PBEsol run on SrPd3Ga (P4/nmm) (remark: doubtful) finished: extinction coefficient at 589 nm = 3.243
r2SCAN run on Ca2AgCu3P4 (P-4m2), Sb substituting for P (site 3 of 3), 12.5% Sb (remark: doubtful) finished: extinction coefficient at 589 nm = 1.164